GGA-PBEsol gives InAl5As4P2 (P3m1) (at 6 GPa) a median of the optical transition energies of 4.485 eV.